Task: estimate the r²SCAN result for ZrW3N4 [Pm-3m, #221].
Answer: energy width of the hyperbolic regime 0.00 eV, C*ab 7, L* value 88, a* (CIE 1976 L*a*b*) 6, CIE 1976 colour parameter b* 5 and minimum principal-axis plasma energy ħω_p,min 7.41 eV

Q: What does Eliashberg theory (on r²SCAN's linear response, with PBEsol's spin-orbit correction) give for Hf3Zr9O4 [R32, #155]?
A: The electronic heat capacity coefficient calculated with r2SCAN, after any correction for spin-orbit interaction is 14.37 mJ/(mol K²), the superconducting transition temperature from anisotropic Eliashberg theory in r2SCAN, including any correction for spin-orbit coupling is 0.0 K, the λ is 0.24, the superconducting Tc within the isotropic approximation to Eliashberg theory is 0.0 K, the λ⟨ω²⟩ (r2SCAN, with any SOC correction) is 117 meV² and the α²F-weighted log-average phonon energy from r2SCAN, including any correction for SOC is 16.8 meV.

Task: estimate the a learned potential, harmonic, on a structure that the potential relaxed and DFT didn't result for MnCoGa [I4mm].
Answer: lowest Γ-point optical phonon frequency from a machine-learned potential (negative if imaginary) 197 cm-1, highest Γ-point phonon frequency without LO-TO splitting (machine-learning potential) 264 cm-1, lowest vibrational wavenumber among modes that double the unit cell (machine-learned force field, negative when imaginary) 94 cm-1, MLIP minimum phonon frequency ω_min (negative if imaginary, otherwise 0) 0 cm-1, highest phonon wavenumber calculated with a machine-learning force field 282 cm-1 and MLIP-predicted mean phonon wavenumber 183 cm-1

Q: What does r²SCAN+rVV10 give for Rb2CuBr5 [I4mm, #107]?
A: The shear modulus μ is 5 GPa and the Young's modulus is 15 GPa.

Q: What does r²SCAN give for the (310) surface of Nb2NiSi2 [P4/mbm] (no spin)?
A: The electron work function is 4.38 eV.

Q: What does HSE06 give for Na2Sn2Se5 [Pbca, #61]?
A: The calculated Eg (direct) is 1.97 eV and the calculated energy gap including spin-orbit interaction is 1.92 eV.

Task: estimate the Boltzmann equation in r²SCAN result for La2IrO6 [P21/c] (remark: without scattering by spins).
Answer: κph anisotropy (most conductive over least conductive direction) at room temperature in r2SCAN 1.3, minimum over directions of the r2SCAN lattice thermal conductivity (LTC) at room temperature 2.76 W/m-K and isotropic average of the lattice thermal conductivity tensor at room temperature (Boltzmann transport, r2SCAN meta-GGA) 3.07 W/m-K

Q: What does r²SCAN+rVV10 give for BaCdSbH [P4/nmm, #129]?
A: The cell volume per atom is 25.0 Å³/atom.

Q: What does HSE06 give for Nd2Pt2O7 [Fd-3m]?
A: The phonon thermal conductivity along a at room temperature from the BTE with HSE06 force constants is 14.25 W/m-K, the κ_lat along the b axis at room temperature from the phonon Boltzmann equation in HSE06 is 14.25 W/m-K, the c-axis κl at room temperature obtained by solving the BTE at the HSE06 level is 14.25 W/m-K, the phonon mean free path at which the normalized cumulative κL reaches 0.5 (BTE with HSE06, T = 300 K) is 147.8 nm, the κL,avg (300 K, isotopically pure, BTE, HSE06) is 14.44 W/m-K and the proportion of heat-carrying phonon scattering due to 4-phonon interactions at room temperature (Peierls-Boltzmann equation, HSE06 hybrid functional) is 5.3 %.

Q: What does HSE06 give for anorthite (CaAl2Si2O8) [P-1, #2]?
A: The calculated Eg (direct) is 6.77 eV.

Task: estimate the r²SCAN+rVV10 result for the (2-10) face of In5GeSb3Te [P1, #1].
Answer: surface energy per unit area 0.57 J/m2

Task: estimate the r²SCAN result for WAl [P4/nmm, #129].
Answer: crystal density 11.41 g/cm³, ΔE vs. competing phases 27 meV per atom, cohesive energy (E_coh) 5.90 eV/atom and DOS at EF 0.40 per eV per atom